Computed values

Compound, Space group, Case, Functional, Remark, Result
NbZrCN, #25, -, HSE, without LO-TO splitting, ω_max(Γ) 745 1/cm
PbFCl-type LaSeF, #129, -, SevenNet-l3i5 (machine-learned potential), -, bulk modulus B0 86 GPa
CaRh2TlGe, #107, at 5 GPa, OFR2, -, calculated VBM–CBM gap 0.00 eV
antifluorite Mg2Ge, Fm-3m, -, PET-MAD-S 1.6 (machine-learned potential), -, volume 21.5 Å³/atom
Tl3Ga3S3Te2Se, #157, -, SevenNet-0+D3(BJ) (machine-learned potential), -, bulk modulus B0 25 GPa
Na4Mg2Zn2Sb3As, #42, -, B1WC, -, calculated VBM–CBM gap 1.25 eV
VRu2Si, #123, -, LDA, without LO-TO splitting, ω_max(Γ) 401 1/cm
InGaS2Te, #9, -, r2SCAN+D3(BJ), -, "relative permittivity εr (electronic contribution, averaged over directions) 6.336; long-wavelength refractive index n∞ averaged over polarisation directions 2.517"
Zn5S2SeTe2, #8, "+2% biaxial strain in the (001) plane, other dimensions held", GW (G0W0@r2SCAN), -, calculated lowest direct band-gap energy E_dir 2.142 eV
TiVInC, #186, -, WC, -, density of states within about 0.2 eV of the Fermi energy 0.626 states/eV per atom
SrVO2, #166, -, MS-B86bl, not the ground state, net spin moment 0.75 μB/atom
ordered ZnS0.5Te0.5, #160, -, Stillinger-Weber (force field), without LO-TO splitting, ω_max(Γ) 438 1/cm
AuAg2, #12, -1.5% biaxial strain in the (001) plane, r²SCAN, -, cell parameter a 10.68 Å; length of lattice vector b 2.833 Å; unit-cell edge length c 7.073 Å; ρ 13.30 g/cm3; ⟨dNN⟩ 2.833 Å; smallest first-neighbour distance of silver 2.833 Å
AlNbO4, #30, -, Hartree-Fock, -, calculated lowest direct band-gap energy E_dir 13.74 eV
TiBiS2, #187, +5.4% shear strain between [11-20] and [0001], r²SCAN, -, frequency of the lowest Γ-point optical mode (negative values denote imaginary frequencies) 43.37 1/cm
SnGeSeTe, R3m, -, LDA, -, hole effective mass (harmonic mean over directions) 0.217 m0
HfAsSb, P4/nmm, -, HSE, -, density of states within about 0.2 eV of the Fermi energy 0.197 states/eV per atom
Zn4AsPN6, #8, -, HSE, -, calculated VBM–CBM gap 3.53 eV
LuSnO2, #12, -, HSE, -, calculated VBM–CBM gap 0.00 eV
ordered In0.5Al0.5N, #156, +1% uniaxial strain along [0001], GGA-PBEsol, without LO-TO splitting, ω_max(Γ) 697 1/cm
LaPtSbO6, P312, -, r²SCAN, -, static dielectric constant 13.2
SrPtO3, #63, -, GGA-PBEsol, -, modulus of rigidity (Hill average) 73.17 GPa; E_Hill 190.5 GPa; Hill-averaged Poisson ratio 0.302; polycrystalline P-wave velocity 5.368 km s⁻¹; transverse wave speed cT in a polycrystalline solid 2.859 km s⁻¹
SiCl4, #121, -, SCAN+rVV10, -, calculated lowest direct band-gap energy E_dir 6.566 eV
La3Au3BiSbPH3, #146, -, GGA-PBEsol, -, heat of formation -0.77 eV/atom
Sc4BiSb3Te4, #107, on the lattice of Sc4BiSb3Se4, r²SCAN, -, density of states within about 0.4 eV of the Fermi energy 0.392 states/eV per atom
NiMgZn5, P4/mmm, -, HSE, doubtful: it includes the strain energy of another functional's geometry, heat of formation -0.02 eV/atom
YInOSe2, P4/nmm, -, SevenNet-l3i5 (machine-learned potential), -, volume 21.7 Å³/atom
Sc2CuPd, #225, -, HSE, without LO-TO splitting, ω_max(Γ) 246 1/cm
InB3As2Sb2, #5, -, HSE, -, heat of formation 0.26 eV/atom
Sc3NiCu2, #65, -1.5% biaxial strain in the (001) plane, r²SCAN, -, largest Cu–ligand distance in the first coordination shell 2.810 Å; strain along the (001) plane normal 1.679 %
BaSrI3Cl, #160, -, HSE, -, CBM effective mass 0.63 m0
MgTiCu2Ga2, #164, -, GGA-PBEsol, -, frequency of the lowest Γ-point optical mode (negative values denote imaginary frequencies) 108.2 1/cm; e-ph resistivity at 300 K (I ∥ ab) 13.24 micro-ohm cm; 300 K lattice-scattering resistivity along c 12.99 micro-ohm cm; electron-phonon coupling strength λ 0.231; electron mean free path λ (300 K) 10.74 nm